Calculated properties

crystal & space group & system & theory & remark & result \\
\hline
Cs$_{2}$ScAlTe$_{4}$ & #5 & - & r²SCAN & - & lowest optical phonon frequency at Γ (imaginary shown as negative) 24.01 cm^-1; ε$_{∞}$ (isotropic average) 4.326; orientationally averaged refractive index in the long-wavelength limit 2.080 \\
LiB & #194 & - & PBEsol+SOC & - & lowest optical phonon frequency at Γ (imaginary shown as negative) 106.7 cm^-1 \\
CaSn$_{2}$Te$_{3}$ & #164 & - & PET-OMat-S (machine-learned potential) & - & lowest optical phonon frequency at Γ (imaginary shown as negative) 39.19 cm^-1; mean phonon thermal conductivity κ$_{ph}$ at a temperature of 300 K 0.957 W m⁻¹ K⁻¹; in-plane (⊥ c) lattice thermal conductivity at room temperature 1.009 W m⁻¹ K⁻¹; c-axis κ$_{lat}$ at room temperature 0.855 W m⁻¹ K⁻¹; average κ$_{L}$ at room temperature (isotopically pure) 0.962 W m⁻¹ K⁻¹ \\
MgIn2SnAs4 & I-42m & - & MACE-MPA-0+D3(BJ) (machine-learned potential) & - & lowest optical phonon frequency at Γ (imaginary shown as negative) 47.78 cm^-1 \\
ordered Rb$_{0.5}$Li$_{0.5}$Br & #71 & at 3 GPa & GGA-PBEsol & - & lowest optical phonon frequency at Γ (imaginary shown as negative) 42.61 cm^-1; ε$_{∞}$ (isotropic average) 3.029; orientationally averaged refractive index in the long-wavelength limit 1.740 \\
CsNaZnS$_{2}$ & #119 & - & r²SCAN & - & lowest optical phonon frequency at Γ (imaginary shown as negative) 51.79 cm^-1; ε$_{∞}$ (isotropic average) 4.235; orientationally averaged refractive index in the long-wavelength limit 2.058; extraordinary minus ordinary refractive index -0.148 \\
ordered Sn$_{0.875}$Ge$_{0.125}$ & #8 & - & PET-OMat-S (machine-learned potential) & - & lowest optical phonon frequency at Γ (imaginary shown as negative) 29.44 cm^-1 \\
BeCdZn$_{2}$S$_{4}$ & #160 & - & r²SCAN & - & lowest optical phonon frequency at Γ (imaginary shown as negative) 41.95 cm^-1; ε$_{∞}$ (isotropic average) 5.365; orientationally averaged refractive index in the long-wavelength limit 2.316; extraordinary minus ordinary refractive index 0.052 \\
MgSnAsP & I212121 & on the lattice of MgGeAsP & r²SCAN & - & lowest optical phonon frequency at Γ (imaginary shown as negative) 56.07 cm^-1; ε$_{∞}$ (isotropic average) 8.439; orientationally averaged refractive index in the long-wavelength limit 2.905 \\
Tl$_{2}$H$_{2}$I$_{3}$Br & #42 & under biaxial strain of -0.5% in the (001) plane & HISS & - & lowest optical phonon frequency at Γ (imaginary shown as negative) -35.92 cm^-1 \\
L12 CrNi3 & Pm-3m & -2% uniaxial strain along [001] & GGA-PBEsol & - & lowest optical phonon frequency at Γ (imaginary shown as negative) 210.3 cm^-1 \\
LaFeMnSi2 & I-4m2 & - & HSE06 & doubtful & lowest optical phonon frequency at Γ (imaginary shown as negative) 144.6 cm^-1 \\
ordered SbSeBr$_{0.75}$Cl$_{0.25}$ & #8 & - & r2SCAN+D3(BJ) & - & lowest optical phonon frequency at Γ (imaginary shown as negative) 20.66 cm^-1 \\
coloradoite (HgTe) & - & +1% strain applied along the [111] axis & r²SCAN & - & lowest optical phonon frequency at Γ (imaginary shown as negative) 99.21 cm^-1 \\
ScNaSSe & #160 & - & PET-MAD-S 1.6 (machine-learned potential) & - & lowest optical phonon frequency at Γ (imaginary shown as negative) 97.39 cm^-1 \\
SrGaP & #156 & - & r²SCAN & - & lowest optical phonon frequency at Γ (imaginary shown as negative) 124.6 cm^-1 \\
Zr$_{5}$Cd & #65 & - & PET-OMat-S (machine-learned potential) & - & lowest optical phonon frequency at Γ (imaginary shown as negative) 98.86 cm^-1 \\
epsilon-TaN & #189 & at 4 GPa & PET-MAD-S 1.6 (machine-learned potential) & - & lowest optical phonon frequency at Γ (imaginary shown as negative) 164.4 cm^-1 \\
Hf$_{3}$Ni$_{2}$Ga & #123 & - & PET-OMat-S (machine-learned potential) & - & lowest optical phonon frequency at Γ (imaginary shown as negative) 47.28 cm^-1 \\
HgAl$_{4}$Sb$_{4}$S & #160 & - & r²SCAN & - & lowest optical phonon frequency at Γ (imaginary shown as negative) 21.27 cm^-1 \\
Y$_{2}$FeZnC & #123 & +1.2% strain applied along the [110] axis & GGA-PBEsol & - & lowest optical phonon frequency at Γ (imaginary shown as negative) 48.72 cm^-1 \\
NbAsS & Immm & - & optB88-vdW & - & lowest optical phonon frequency at Γ (imaginary shown as negative) -40.97 cm^-1 \\
MnAu5 & Cmmm & - & r²SCAN & - & lowest optical phonon frequency at Γ (imaginary shown as negative) 55.90 cm^-1 \\
CaAg$_{2}$Ge & #166 & - & GGA-PBEsol & - & lowest optical phonon frequency at Γ (imaginary shown as negative) -48.11 cm^-1 \\